Computed values

Within LAK on r2SCAN geometries, an O atom (bonded to 1 In, 1 Ga and 2 Zn at 1.90 to 2.15 Å) in low-density non-crystalline InGaZnO4 (mass density 5.24 g/cm³) (quenched sample no. 3, free of defects) (remark: such values missed their lab check; a learned potential made the glass) is found to have a quadrupole coupling C_Q of ¹⁷O of 1.53 MHz.